LaSI (Pbca): theory against experiment

Density
- calculated, r2SCAN+rVV10: 5.19 g/cm³
- calculated, r2SCAN meta-GGA: 5.08 g/cm³
- calculated, HSE06+D3: 5.44 g/cm³
- expt.: 5.18 g/cm³ (orthorhombic, X-ray density)